First-principles data

* α-cristobalite SiO2(101) surface with 4.9 single silanol groups per nm², C atom (in C4H13N2Zr; bonded to 3 H and N; C-N 1.44 Å) of the adsorbed product of the step O-Zr(NMe2)3* → O-ZrH(NMe2)2* + MeN=CH2 (earlier: Zr(NMe2)4 binds at O-H and loses NMe2 as HNMe2), coverage 0.61 per nm²: r²SCAN ΔSCF on r²SCAN+rVV10 geometries (remark: not checked against measurements; the product may have lower forms) C 1s CLS relative to gas-phase Zr(NMe2)4 reference (C bonded to 3 H and N, mean over 8 atoms) 0.55 eV, initial-state part of the C 1s shift (relative to C bonded to 3 H and N in gaseous Zr(NMe2)4, a mean over 8 such atoms) 1.07 eV, screening contribution to the C 1s CLS vs. C bonded to 3 H and N in gas-phase tetrakis(dimethylamido)zirconium, mean of 8 such atoms -0.52 eV
* clean monoclinic ZrO2(-111) surface, C atom (bonded to H, 2 C and Mg; one of 3 alike) of intact adsorbed MgCp2, coverage 0.75 per nm²: HSE06 ΔSCF on r²SCAN+rVV10 geometries (remark: not checked against measurements; partly dissociated, with a bond stretched by over 18%) ΔBE(C 1s) vs. C bonded to H, 2 C and Mg in MgCp2(g) -0.80 eV
* amorphous Al2O3 with 7.2 OH per nm², C atom (in C12H31MoN4; bonded to N and 3 C; one of 2 alike) of reacted Mo(NtBu)2(NMe2)2 (turned into C12H31MoN4 (with H from the slab, on O)), coverage 0.45 per nm²: PBEsol ΔSCF on r²SCAN+rVV10 geometries (remark: not checked against measurements; one small patch, and a learned potential made the glass; the surface is metastable, as it has a lower form; other products may be lower) core-level C 1s binding-energy shift (relative to C bonded to N and 3 C in gaseous Mo(NtBu)2(NMe2)2) 0.44 eV
* hydroxylated monoclinic HfO2(-111), with 2.3 terminal OH, 2.3 bridging OH and 2.3 H2O per nm², C atom (in C4H10AlO; bonded to 3 H and Al) of the adsorbed product of the step O-H* + AlMe2(OiPr) → O-AlMe(OiPr)* + CH4, coverage 0.76 per nm²: PBEsol ΔSCF on r²SCAN+rVV10 geometries (remark: not checked against measurements; the product may have lower forms) C 1s binding energy shift relative to C bonded to 3 H and Al in gas-phase AlMe2(OiPr) -0.98 eV